Compound & Symmetry & Functional & Result \\
\hline
SrPtCl$_6$ & C2/c & r2SCAN+rVV10 & mean Bader charge (Sr) 1.66 e; mean Bader charge (Pt) 1.06 e; mean Bader charge (Cl) -0.45 e \\
BaCa$_2$PtO$_5$ & Immm & r2SCAN meta-GGA & distance to the next valence band 0.13 eV \\
BiP$_3$O$_9$ & C222$_1$ & r2SCAN + spin-orbit coupling & valence spin splitting 4 meV; conduction spin splitting 22 meV \\
KGe$_2$VCl$_8$ & P-1 & r2SCAN+U+rVV10 & mean Bader charge (K) 0.89 e; mean Bader charge (Ge) 1.18 e; mean Bader charge (V) 1.76 e; mean Bader charge (Cl) -0.63 e \\
Ag$_2$SeBr$_8$ & P-1 & r2SCAN + spin-orbit coupling & valence spin splitting 0.00 meV; valence spin splitting coefficient α 0.00 eV Å; conduction spin splitting 0.00 meV; conduction spin splitting coefficient α 0.00 eV Å \\
Cs2UO2F4 & C2/m & r2SCAN meta-GGA & formation energy -3.4 eV/atom \\
NH$_4$Br phase IV & - & r2SCAN+rVV10 & field gradient Vzz (N) 0.00 ×10²¹ V/m²; field gradient Vzz (H) 2.85 ×10²¹ V/m²; field gradient's asymmetry (H) 0.00; quadrupole coupling size (H) 0.197 MHz; highest NQR line (H) 0.147 MHz; field gradient Vzz (Br) 0.00 ×10²¹ V/m² \\
Fe4O5F3 & P1 & HSE06 hybrid DFT & computed least direct gap 1.81 eV \\